Simulation summary

According to DFT-r2SCAN, Nb4VRh5 (space group P4/mmm) (+1.5% biaxial strain in the (001) plane, other dimensions held) has a nearest-neighbor distance averaged over all atoms of 2.746 Å, a shortest center-to-vertex distance in the V coordination polyhedron of 2.609 Å and a d_max from V to its first coordination shell of 2.873 Å.